HSE06 hybrid DFT predicts that ZrCuIn2 in No. 123 (remark: without LO-TO splitting) has a top zone-centre optical mode of 218 cm⁻¹. HSE06 hybrid DFT gives Ti4S7Te in R3m (remark: without LO-TO splitting) a top zone-centre optical mode of 394 cm⁻¹. DFT (PBEsol) predicts that RbClF2 in No. 166 (keeping the CsClF2 lattice) (remark: without LO-TO splitting) has a top zone-centre optical mode of 445 cm⁻¹. MACE-MPA-0 (machine-learned potential) gives Ge5SSe3Te in R3m (at 6 GPa) (remark: doubtful: this method may have relaxed the cell to another structure than the given one; without LO-TO splitting) a top zone-centre optical mode of 214 cm⁻¹. r²SCAN+D3(BJ) predicts that H6O2ICl in No. 160 (remark: without LO-TO splitting) has a top zone-centre optical mode of 3023 cm⁻¹. SevenNet-l3i5 (machine-learned potential) predicts that RuNiCu2Al4 in No. 47 (remark: without LO-TO splitting) has a top zone-centre optical mode of 329 cm⁻¹. DFT (PBEsol) gives YNiZn4 in No. 160 (remark: without LO-TO splitting) a top zone-centre optical mode of 284 cm⁻¹. DFT-LDA gives Zr2MoPt in No. 225 (remark: without LO-TO splitting) a top zone-centre optical mode of 210 cm⁻¹. DFT (PBEsol) predicts that Ba2OsBiO6 in No. 148 (under uniaxial strain of +1.5% in the [1-100] direction, other dimensions fixed) (remark: not the ground state; without LO-TO splitting) has a top zone-centre optical mode of 701 cm⁻¹. PET-OMat-S (machine-learned potential) gives TiIrCdAl in F-43m (remark: without LO-TO splitting) a top zone-centre optical mode of 254 cm⁻¹. HSE06 hybrid DFT predicts that Ag2In2SeS3 in No. 5 (remark: without LO-TO splitting) has a top zone-centre optical mode of 323 cm⁻¹. HSE06+D3(BJ) predicts that ZrPtS2Se2 in P-3m1 (remark: without LO-TO splitting) has a top zone-centre optical mode of 350 cm⁻¹. GFN1-xTB (tight binding) predicts that SnSi3 in R3m (remark: without LO-TO splitting) has a top zone-centre optical mode of 463 cm⁻¹. r2SCAN meta-GGA gives SrIrNiB2 in No. 119 (remark: without LO-TO splitting) a top zone-centre optical mode of 591 cm⁻¹. PET-OMAD-S (machine-learned potential) gives CsRbTe in P42/mmc (remark: without LO-TO splitting) a top zone-centre optical mode of 84 cm⁻¹. PET-OMAD-S (machine-learned potential) predicts that Hf3NbCN3 in No. 25 (remark: without LO-TO splitting) has a top zone-centre optical mode of 643 cm⁻¹. DFT (PBEsol) predicts that Fe2Co3Ni in No. 99 (remark: without LO-TO splitting) has a top zone-centre optical mode of 318 cm⁻¹. DFT-LDA predicts that Zr2N2O in No. 139 (remark: without LO-TO splitting) has a top zone-centre optical mode of 751 cm⁻¹. r2SCAN meta-GGA gives GaAl2NP2 in No. 156 (biaxial ε_∥ = +0.5%, (0001) plane) (remark: without LO-TO splitting) a top zone-centre optical mode of 596 cm⁻¹. DFT (PBEsol) predicts that In6NP2As3 in No. 156 (+2% biaxial strain in (0001), no Poisson relaxation) (remark: without LO-TO splitting) has a top zone-centre optical mode of 477 cm⁻¹. r2SCAN meta-GGA gives K4H3F in No. 139 (at a pressure of 1.5 GPa) (remark: without LO-TO splitting) a top zone-centre optical mode of 705 cm⁻¹. MACE-MPA-0 (machine-learned potential) predicts that Nb2CoAl8 in No. 123 (remark: without LO-TO splitting) has a top zone-centre optical mode of 398 cm⁻¹. DFT (PBEsol) predicts that Ti2PdAl3 in No. 166 (keeping the Zr2PdAl3 lattice) (remark: without LO-TO splitting) has a top zone-centre optical mode of 456 cm⁻¹. DFT (PBEsol) gives Al2InP3 in No. 182 (-3.6% biaxial strain in (10-10), no Poisson relaxation) (remark: without LO-TO splitting) a top zone-centre optical mode of 397 cm⁻¹. r2SCAN meta-GGA gives Ni3Cu in No. 123 (remark: without LO-TO splitting) a top zone-centre optical mode of 298 cm⁻¹. DFT (PBEsol) gives HfNi2B2 in No. 139 (remark: without LO-TO splitting) a top zone-centre optical mode of 718 cm⁻¹. r2SCAN meta-GGA predicts that Ba2AlTaO6 in No. 225 (at a pressure of 15 GPa) (remark: without LO-TO splitting) has a top zone-centre optical mode of 865 cm⁻¹. HSE06 hybrid DFT gives Ba3ZnO in No. 221 (keeping the Ca3ZnO lattice) (remark: without LO-TO splitting) a top zone-centre optical mode of 346 cm⁻¹. r2SCAN meta-GGA predicts that Y2SiS in No. 123 (remark: without LO-TO splitting) has a top zone-centre optical mode of 306 cm⁻¹. PET-OMAD-S (machine-learned potential) predicts that MgCd4S5 in No. 160 (remark: without LO-TO splitting) has a top zone-centre optical mode of 364 cm⁻¹. HSE06 hybrid DFT gives Ca3Al2As4 in No. 15 (biaxial ε_∥ = -2.4%, (010) plane) (remark: without LO-TO splitting) a top zone-centre optical mode of 383 cm⁻¹. DFT (PBEsol) gives Co4Rh in No. 87 (biaxial ε_∥ = +2%, (001) plane) (remark: without LO-TO splitting) a top zone-centre optical mode of 238 cm⁻¹.